DFT results

Crystal & System & Functional & Remark & Structural relaxation energy of the q = -4 state from the atomic positions of the q = -5 state [eV] & Huang–Rhys factor S for relaxation in charge state -4 from the geometry of charge state -5 & Effective phonon energy ħΩ in charge state -4, along the -4/-5 configuration coordinate [meV] & Structural relaxation energy of the q = -5 state from the atomic positions of the q = -4 state [eV] & Huang–Rhys factor S for relaxation in charge state -5 from the geometry of charge state -4 & Effective phonon energy ħΩ in charge state -5, along the -4/-5 configuration coordinate [meV] \\
\hline
baddeleyite-type hafnium oxide & Ir dopant on a Hf site ($\mathrm{Ir_{Hf}}$), spin state with total moment 1 μB for defect charge -4 and 0 μB for defect charge -5, metastable form of the defect at charge -5 & HISS & one charge is never the lowest (negative U); an unsure charge correction; such values missed their lab check & 1.40 & 55 & 22 & 1.32 & 51 & 22 \\